DFT results

Task: estimate the PET-OMat-S (machine-learned potential) result for Au2Co2YAs2 (Pm).
Answer: shear modulus (Hill average) 23.85 GPa and Young's modulus (Hill average) 66.25 GPa